Pd2Hg [I4/mmm, #139]
functional: r2SCAN+rVV10
magnetic moment: 0.00 μB/atom

Cs2LiScI6 [P-3m1, #164]
functional: r2SCAN+rVV10
magnetic moment: 0.00 μB/atom